Calculated properties

When the recoil ejection of Ni from the surface of bare (110) face of Ni (topmost Ni, 7-fold coordinated to Ni atoms of the surface, recoiling along the outward normal with an initial 5.728 eV, lateral cell area 0.68 nm², 0 K, single MD trajectory) is calculated with r2SCAN molecular dynamics, the F_restoring on Ni at t = 143.95 fs is 0.45 eV/Å.